## monoclinic HfO2(010) between TiN(001) electrodes with 3.7 more O per nm², O atom (bonded to 3 Hf at 2.01 to 2.15 Å; 2.7 Å from the defect's centre; 4.3 Å into the monoclinic HfO2(010) from the electrode's outer plane) at N on O's site (2.1 Å into the monoclinic HfO2(010) from the electrode's outer plane) in a stack
DFT-r2SCAN results
remark: one small model of the interface
Bader partial charge q of oxygen (ground state): -1.31 e
number of electrons gained by the core-ionized atom in bands within ~1 eV of EF: 0.00

## C_Si–F complex near the interface between SiO2 and the polar faces of 4H-SiC, 4H-SiC(0001) Si-face/SiO2, interface no. 1, 0.8 Å on the semiconductor side
DFT-HSE06 results
remark: one site in one model; this method missed its lab check
(+1/0) charge transition level above the VBM of 4H-SiC: 1.45 eV

## the reaction Rh(cyclo[CH2CHCHCHCHCH])(EtCp)* → Rh(EtCp)* + cyclo[CH2CHCHCHCHCH]* on Rh(111)
harmonic transition-state theory on r2SCAN+rVV10//rev-vdW-DF2 results
remark: the same calculation in rev-vdW-DF2 missed its lab check on barriers; an adsorbate's ring lies on the surface, and has nearly left its metal; an earlier saddle may be higher; the slab's lower magnetic state isn't used
lg(k_fwd/s⁻¹) at 200 °C: 5.5
lg(k_fwd/s⁻¹) at 300 °C: 6.8
lg(k_fwd/s⁻¹) at 400 °C: 7.7

## corundum (aluminium oxide), C_Al–La_Al center, charge +2, C1 symmetry, local vibrational mode: the 2nd highest of 3
DFT-r2SCAN results
remark: its lab check passed, but had no case like this
ν_harm: 1403 1/cm
harmonic frequency with ¹³C substituted for ¹²C at the defect C atom: 1363 1/cm

## rutile tin(IV) oxide, Ta_Sn–Zn_Sn center, charge 0, spin 1/2, about Cs symmetry, nucleus: Sn with 6 O at 2.00 to 2.17 Å, 2.17 Å from the atom with the most spin
PBEsol on HSE06 geometries results
remark: the isotropic part lacks core polarization
isotropic ¹¹⁹Sn hyperfine coupling constant A_iso: 156 MHz
axial component b of the tin-119 hyperfine tensor (A∥ = A_iso + 2b): 4.21 MHz

## gaseous CuF(hfac), name: fluoro(hexafluoroacetylacetonato)copper
G0W0@ωB97X-D3(BJ)//ωB97X-D3(BJ) results
remark: not checked against measurements
IE of occupied level 31, numbered from the top with degenerate levels merged: 18.7 eV
IE of occupied level 32, numbered from the top with degenerate levels merged: 19.3 eV
IE of occupied level 33, numbered from the top with degenerate levels merged: 19.3 eV
IE of occupied level 34, numbered from the top with degenerate levels merged: 19.6 eV
IE of occupied level 35, numbered from the top with degenerate levels merged: 21.0 eV
IE of occupied level 36, numbered from the top with degenerate levels merged: 21.8 eV

## hafnium zirconate (HfZrO4) in Pc, Ga_Hf–W_Hf center, polar orthorhombic phase, Hf and Zr in alternate (001) planes, charge -1, spin 1, about C1 symmetry, nucleus: O with 1 W at 2.05 Å, 1 Hf at 2.11 Å and 1 Zr at 2.15 Å, 2.05 Å from the atom with the most spin
PBEsol on HSE06 geometries results
¹⁷O isotropic hyperfine coupling constant: 3.13 MHz
anisotropic ¹⁷O hyperfine coupling constant b (A∥ = a + 2b): 2.08 MHz
nuclear quadrupole coupling constant of ¹⁷O: 2.37 MHz
integrated spin magnetization in the atom's Voronoi volume: 0.083 electrons

## monoclinic indium gallium zinc oxide (InGaZnO4) in P2/m, Sn_Ga–V_Ga center, ordered cation arrangement, net magnetization 1 μB (q = -1), 0 μB (q = -2)
DD-r2SCAN results
remark: one charge is never the lowest (negative U)
generalised configuration coordinate offset ΔQ between the -1 and -2 charge states: 3.54 amu^½ Å
largest single-atom relaxation between charge states -1 and -2: 0.23 Å

## amorphous Ga-Zn mixed oxide with a molar Ga-to-Zn ratio of 1:5, O atom (bonded to 3 Ga; 3.85 Å from the defect) at interstitial H (charge -1; as a hydroxyl; nearest metals Ga at 2.4 Å, Zn at 2.6 Å, Zn at 2.7 Å, Zn at 2.8 Å and Zn at 2.8 Å)
LAK on r2SCAN geometries results
remark: such values missed their lab check; a learned potential made the glass; metals trap two of the electrons, and in HSE06 such forms are almost never as stable as charge +1; includes a lasting rearrangement of the glass
¹⁷O quadrupolar coupling constant C_Q: 5.67 MHz

## cubic trinickel silicide (Ni3Si) in Pm-3m, one I atom captured by the Si monovacancy, I adjacent to 12 Ni
r2SCAN+rVV10 on rescaled r2SCAN geometries results
remark: not checked against measurements; the lowest interstitial has a host atom off its site, which may take a high barrier to reach; the whole cell distorts with the interstitial, so it may depend much on the cell's size; the small cell strains the interstitial, raising its energy
binding energy of interstitial iodine to the vacancy excluding ZPE (positive for attraction): 7.21 eV
I–vacancy binding energy (relative to interstitial I, positive for attraction, with r2SCAN ZPE correction): 7.21 eV

## near-surface S diffusion into the Si-terminated ZrSi2(021) slab, axes c < a < b, 1.6 S atoms/nm², from its most stable site up to 2.58 Å deep to that 2.58 to 5.16 Å deep
r2SCAN+rVV10 on rescaled rev-vdW-DF2 geometries results
remark: not checked against measurements; metastable, as a structure with a displaced host atom lies over 1 eV lower; a lower route may have been missed; the saddle leads to a state with a displaced host atom; not the effective barrier, as the route passes a lower minimum that would trap the atom
transition-state energy relative to the initial state, excluding zero-point energy: 2.10 eV

## Pca2_1 Hf0.5Zr0.5O2(001) ferroelectric capacitor with Si-terminated CoSi2(001) electrodes under short-circuit boundary conditions, 8 cation planes thick, ordered alloy, fluorite-type CoSi2 strained to fit the film, abrupt single-domain model, polarization counted from cubic fluorite, with 1 O removed for each outermost cation at its top interface, at the bottom electrode
RPBE on r2SCAN+rVV10 geometries results
remark: the same calculation in r2SCAN+rVV10 missed its lab check; the electrode is strained by up to 5.1%; electrons in the film probably pin an interface's barrier; includes any change in the interface's bonding
electron barrier change ΔΦn upon polarization switching (away from the electrode minus toward it): -0.31 eV

## amorphous Ta3N5, one Ar atom, at one cell's lowest site, centred 2.82 Å from the nearest atom of the undisturbed glass, closest contact Ar to N 2.90 Å
PBE0-D3(BJ) on r2SCAN+rVV10 geometries results
remark: not checked against measurements; a learned potential made the glass
E_sol (vs. free gas, < 0 if bound): 0.06 eV

## oxygen vacancy in 2:1:1 amorphous In-Ga-Zn oxide (In:Ga:Zn cation ratio), 171-atom supercell, sample 2
HSE06 (relaxed in HSE06) results
remark: a learned potential made the glass; not checked against measurements; the RPA puts such levels lower in energy
energy of the conduction band minimum relative to the (+2/0) transition level, between each charge state's most favourable site: -0.42 eV

## Ga on Al's site near the interface of Al2O3 on GaN(0001), 2.2 Å into the amorphous Al2O3 from interface 1, the Ga face, (0001), of GaN against Al2O3, at a site bonded to 5 O, Fermi level at the VBM of GaN, against α-Ga and fcc Al
HISS results
remark: one site in one model; includes a wider rearrangement of the stack; a hybrid's energy for a metal is a doubtful reference; not checked against measurements
E_form(q = 0): 2.73 eV

## (01-12) face of α-AlF3 after addition of one AlF3 formula unit, reaction Al(CH3COO)2* + F* + CH3COOH(g) → Al(CH3COO)3* + HF(g) at the added Al atom (originally bonded to 5 F), surface area of 1.92 nm² per cell
HSE06-D3(BJ)//r2SCAN+rVV10 results
remark: not checked against measurements; a state is an ion pair, not a neutral adsorbed molecule; a state may be metastable
ΔE_rxn for the ligand-uptake step: 0.13 eV

## O vacancy with 2 added H atoms near the amorphous HfO2/amorphous SiO2 interface, 1.2 Å into the a-HfO2 from interface 1
DFT-HSE06 results
remark: one site in one model
net spin magnetic moment in charge state +1: 1 μ_B
largest Hirshfeld atomic magnetic moment, on Hf, in charge state +1: 0.34 μ_B

## gaseous TaEtCl2, name: dichloro(ethyl)tantalum
binary-encounter-Bethe (BEB) theory on G0W0 levels//ωB97X-D3(BJ) results
remark: not checked against measurements; a ground state's spin is unsure
electron-impact total ionization cross section (TICS) at 50 eV: 18.1 Å²
electron-impact total ionization cross section (TICS) at 70 eV: 18.6 Å²
electron-impact total ionization cross section (TICS) at 100 eV: 17.8 Å²
electron-impact total ionization cross section (TICS) at 200 eV: 13.7 Å²
electron-impact total ionization cross section (TICS) at 500 eV: 7.87 Å²
electron-impact total ionization cross section (TICS) at 1000 eV: 4.72 Å²

## aluminium nitride (AlN), B_Al–V_N center, net spin moment: 0 μB for charge +3, 1 μB for charge +2
HISS results
remark: such values missed their lab check
emission FWHM at 0 K for electron capture in charge state +3: 0.56 eV

## beta-gallia in C2/m, F_O–Sn_Ga center, charge 0, on the O site with 3 Ga at 1.84 to 1.94 Å and the Ga site with 6 O at 1.94 to 2.07 Å, atom: F with 2 Ga at 1.90 to 2.02 Å and 2 O at 2.45 to 2.47 Å, part of the defect
r2SCAN ΔSCF results
remark: such values missed their lab check, which had only other elements
F 1s BE shift referenced to the fluorine-on-oxygen defect with charge +1: -1.58 eV
F 1s initial-state CLS vs. F_O (q = +1): -1.31 eV
final-state relaxation contribution to the F 1s BE shift (reference: F on the O sublattice at charge +1): -0.27 eV

## rhombohedral barium titanium oxide, Mn_Ti
DFT-r2SCAN results
local magnetic moment on the Mn atom in charge state +1, within its PAW sphere: 2.12 μ_B
local magnetic moment on the Mn atom in charge state 0, within its PAW sphere: 2.78 μ_B
local magnetic moment on the Mn atom in charge state -1, within its PAW sphere: 3.65 μ_B
local magnetic moment on the Mn atom in charge state -2, within its PAW sphere: 4.41 μ_B

## aqueous-phase [Co(C10H13N2O8)(H2O)]−, octahedral, quartet, ligand bound by 2 amine N and 3 carboxyl O, protonated at carboxyl O; ligand, in any protonation state: ethylenediaminetetraacetate
B3LYP-D4/C-PCM with 12 explicit outer waters results
mean cobalt–carboxyl oxygen bond length: 2.099 Å
average bond distance between Co and the amine N of the ligand: 2.234 Å
average Co–Ow bond distance: 2.096 Å
hydrogen-bond number NHB (donor: solute, acceptor: outer waters): 2
nHB accepted from outer-shell waters: 9

## RuCp2 adsorbed on α-cristobalite SiO2(101) with 4.9 NH2 per nm², molecularly adsorbed at 0.61 per nm²
rev-vdW-DF2//r2SCAN+rVV10 results
remark: not checked against measurements; the surface is metastable, as it has a lower form
adsorption energy, defined as E(adsorbate/surface) − E(surface) − E(free adsorbate): -0.66 eV

## the gas-phase protolysis Rh(NH2)F5 + NH3 → Rh(NH2)2F4 + HF
transition-state theory with Eckart tunneling on ωB97M-V//ωB97X-D3(BJ) results
remark: this method missed its lab check on rates; spin-contaminated; needs a change of spin, so may be far slower; another path, which needs no crossing of spins, may set the rate; overstated, as the saddle lies below the reactants
quartet-channel log₁₀[k_HPL/(cm³ molecule⁻¹ s⁻¹)] at 100 °C: -9.3
quartet-channel log₁₀[k_HPL/(cm³ molecule⁻¹ s⁻¹)] at 200 °C: -9.5
quartet-channel log₁₀[k_HPL/(cm³ molecule⁻¹ s⁻¹)] at 300 °C: -9.8
quartet-channel log₁₀[k_HPL/(cm³ molecule⁻¹ s⁻¹)] at 400 °C: -10.1